r2SCAN run on boron arsenide (F-43m, cubic), under [110] uniaxial compressive stress finished: change in volume when compressed to 22% strain = -12.2 %
r2SCAN run on silicon carbide (F-43m, cubic), strained along the (111) plane normal, no lateral cell relaxation finished: volumetric strain at a tensile strain of 1.2% = 1.2 %, volumetric strain at a tensile strain of 3% = 3.0 %, volumetric strain at a tensile strain of 6% = 6.0 %, volumetric strain at a tensile strain of 9% = 9.0 %, volumetric strain at a tensile strain of 12% = 12.0 %, volumetric strain at a tensile strain of 15% = 15.0 %
r2SCAN run on cadmium telluride (F-43m, cubic), fully relaxed (001)[110] shear deformation finished: shear-induced dilatation at 1.4% shear strain = 0.0 %, shear-induced dilatation at 3.5% shear strain = 0.0 %, shear-induced dilatation at 7% shear strain = -0.1 %, shear-induced dilatation at 10.5% shear strain = -0.3 %, shear-induced dilatation at 14% shear strain = -0.6 %, shear-induced dilatation at 17.5% shear strain = -1.0 %